DFT results

Crystal	Case	Method	Remark	Result
Fd-3m diamond doped to a level of 1.4×10²¹/cm³ by replacing 0.781% of its C with Ge	neutral dopants arranged periodically, fixed undoped r2SCAN cell, without spin-orbit interaction	TASK on r²SCAN geometries	not checked against measurements	energy shift of the top of the valence band on doping, with the cores of the host atoms lined up 0.123 eV; unfolded spectral weight of the valence band maximum 93 %; Ge-projected weight of the valence-band edge 3.6 %; ΔE_CBM (doped minus undoped, host cores aligned) -0.001 eV; band-unfolding weight of the CBM state 98 %; Ge contribution to the conduction band minimum 2.1 %
InP (F-43m) with Y on 3.12% of the In sites (6.1×10²⁰ cm⁻³)	periodic array of neutral dopants, at the undoped r2SCAN+rVV10 lattice, no spin-orbit coupling	LAK on r²SCAN geometries	not checked against measurements	energy shift of the top of the valence band on doping, with the cores of the host atoms lined up -0.058 eV; unfolded spectral weight of the valence band maximum 97 %; Y-projected weight of the valence-band edge 1.9 %; ΔE_CBM (doped minus undoped, host cores aligned) 0.048 eV; band-unfolding weight of the CBM state 95 %; Y contribution to the conduction band minimum 0.2 %
4H-SiC (P63mc) with Pb on 6.25% of the C sites (3.0×10²¹ cm⁻³)	periodic array of neutral dopants, site beside 4 Si (hexagonal), at the undoped r2SCAN lattice, site symmetry 3m, no spin-orbit coupling	DFT (r2SCAN)	not checked against measurements; the structure may be peculiar to so small a cell; another form is close in energy, and other methods may prefer it; the doped cell is a semimetal	energy shift of the top of the valence band on doping, with the cores of the host atoms lined up -0.346 eV; unfolded spectral weight of the valence band maximum 70 %; Pb-projected weight of the valence-band edge 0.4 %
P-substituted ZnSe (F-43m, 3.12% P occupancy on the Se site, 6.9×10²⁰ cm⁻³)	neutral dopants arranged periodically, fixed undoped r2SCAN cell, without spin-orbit interaction	TASK on r²SCAN geometries	not checked against measurements	energy shift of the top of the valence band on doping, with the cores of the host atoms lined up 0.134 eV; unfolded spectral weight of the valence band maximum 89 %; P-projected weight of the valence-band edge 9.1 %; ΔE_CBM (doped minus undoped, host cores aligned) 0.077 eV; band-unfolding weight of the CBM state 99 %; P contribution to the conduction band minimum 1.4 %